Computed values

orthorhombic Ba2PbSrO4 (barium lead strontium oxide) (Cmmm)
functional: r²SCAN+rVV10
remark: doubtful: the cell and its end members may not have kept one structure
ΔH_mix relative to Ba3SrO4 (Cmmm) and Pb3SrO4 (Cmmm): 3.698 meV per atom